First-principles data

* AlMe3 adsorbed on a free monolayer of MoSe2, molecularly adsorbed at 0.66 per nm²: r2SCAN+rVV10 (remark: not checked against measurements) adsorption energy (against half a free Al2Me6 molecule) 0.02 eV
* AlMe2Cl adsorbed on bare bixbyite In2O3(111), coverage 0.56 per nm², intact: ωB97M-V//r2SCAN+rVV10 (remark: not checked against measurements) adsorption energy (against half a free [AlMe2Cl]2 molecule) -2.50 eV
* AlCl3 on an a-InGaZnO4 surface with an OH density of 6.9 nm⁻², molecularly adsorbed at 0.86 per nm²: r2SCAN+rVV10 (remark: not checked against measurements; one small patch, and a learned potential made the glass; the surface is metastable, as it has a lower form; a bond of the surface opens) adsorption energy (against half a free Al2Cl6 molecule) -2.24 eV
* AlMe2Cl adsorbed on bare Ge(100), with buckled dimers (p(2×2)), molecularly adsorbed at 0.78 per nm²: ωB97M-V//r2SCAN+rVV10 (remark: the same calculation in r2SCAN+rVV10 missed its lab check; at best metastable, as a reacted form is lower in r2SCAN+rVV10) adsorption energy (against half a free [AlMe2Cl]2 molecule) -0.89 eV
* AlMe3 adsorbed on a free monolayer of MoS2, with one top S in 16 missing, molecularly adsorbed at 0.72 per nm²: r2SCAN+rVV10 (remark: not checked against measurements) adsorption energy (against half a free Al2Me6 molecule) -0.09 eV
* Al(CH3)3 on Si(111) with every top-layer Si atom capped by one H, molecularly adsorbed at 0.87 per nm²: HSE06-D3//r2SCAN+rVV10 (remark: not checked against measurements) adsorption energy (against half a free Al2Me6 molecule) -0.03 eV
* one Kr atom on free-standing graphene with a six-atom hole (one ring): RPBE-D3(0) on r2SCAN+rVV10 geometries (remark: r2SCAN+rVV10 missed its lab check on the few such cases measured) adsorption energy (in its physisorption well, negative if bound) -0.115 eV
* one N2 molecule on free-standing graphene with a six-atom hole (one ring) whose 6 rim atoms are replaced by N: rev-vdW-DF2 on r2SCAN+rVV10 geometries (remark: r2SCAN+rVV10 missed its lab check on the few such cases measured) adsorption energy (in its physisorption well on the way in, negative if bound) -0.170 eV, adsorption energy (in its physisorption well on the way out, negative if bound) -0.085 eV
* atomic H on the Si-terminated MnP-type RhSi(011) surface, axes b < a < c, 1.3 H atoms/nm², most stable site: BEEF-vdW on rescaled rev-vdW-DF2 geometries (remark: the same calculation in rev-vdW-DF2 missed its lab check on pure metals) adsorption energy (H taken from gaseous ½ H2, negative if exothermic) -0.05 eV
* one H2 molecule on free-standing monolayer h-BN with a ten-atom hole (two fused rings) whose 8 rim atoms each carry one H, the relaxed defect's two sides differ, and one is called the upper: RPBE-D3(0) on r2SCAN+rVV10 geometries (remark: r2SCAN+rVV10 missed its lab check on the few such cases measured) adsorption energy (in its physisorption well on the upper side, negative if bound) -0.104 eV
* atomic Cl on the stepped Ir(211) surface, chlorine coverage of 1.4 nm⁻², most stable position: RPBE on rescaled rev-vdW-DF2 geometries (remark: the same calculation in rev-vdW-DF2 missed its lab check on pure metals) adsorption energy (Cl taken from gaseous HCl minus ½ H2, negative if exothermic) -1.25 eV
* adatom of carbon on the (110)-oriented molybdenum surface, carbon coverage of 1.8 nm⁻², most stable position: rev-vdW-DF2 (remark: this method missed its lab check on pure metals) adsorption energy (C taken from gaseous CH4 minus 2 H2, negative if exothermic) 1.07 eV